With DFT (r2SCAN), we obtain for monoclinic Zn₇Ga₁₄Ge₁₀N₃₂ (Pm) a bulk modulus of 182 GPa.
Calculations on monoclinic Ag₅Ga₄Te₉ (C2) with DFT (r2SCAN) yield a magnetic moment of 0.0 μB per atom.
With DFT (r2SCAN), we obtain for Sc4Zr2Cu8Be12Zn3 (C2/m) a magnetic moment of 0.0 μB per atom.
With DFT (r2SCAN), we obtain for rhombohedral TaNi₄Be (R3m) a computed band gap of 0.0 eV.
With the study of doping limits (r2SCAN+rVV10, against HSE06's band edges), we obtain for Hg5TeS4 (I-4) a p-type doping limit above the valence-band top of 0.09 eV and a n-type doping limit below the conduction-band bottom of -0.92 eV.
Calculations on Sc15N17 (I4mm) with r2SCAN+rVV10 yield a magnetic moment of 0.0 μB per atom.
With DFT (r2SCAN), we obtain for orthorhombic CsSc₄Ir₁₂Zn₂Sn₂ (Cmmm) an elongation of the equilibrium shape of 1.01, a flatness of the equilibrium shape of 7.84, a share of the equilibrium shape on its main form of face of 80 %, a mean surface energy of the equilibrium shape of 0.46 J/m², a formation energy of a 5 nm particle of -0.360 eV per atom and a sphericity of the equilibrium shape of 0.50.
Calculations on a tetragonal Sr₂Pt₅B₂(101) slab (P4/mmm) with DFT (LDA) yield a surface energy of 1.2 J/m².
Calculations on the (112̄2) facet of hexagonal magnesia (MgO) (P6̄m2) with DFT (r2SCAN) yield a surface energy of 2.0 J/m². Experiment gives MgO (phase not stated) a surface energy of 1.2 J/m² (single crystal, 77 K, approximate mean effective surface energy to initiate cleavage, pre-cracked and tested at -196 C, double-cantilever beam cleavage).
With DFT (r2SCAN), we obtain for hexagonal ThAgZn (P6₃/mmc) a density of 10.16 g/cm³, an energy above competing phases of 24 meV/atom, a cohesive energy of 3.64 eV/atom and a states at Fermi level of 0.85 per eV per atom.
Calculations on tetragonal Ca₂GeSiN₄ (I4̄) with r2SCAN+rVV10 yield a computed band gap of 4.3 eV.
Calculations on beta-zinc pyrovanadate (C2/m) with r2SCANh yield a formation energy of -2.2 eV per atom.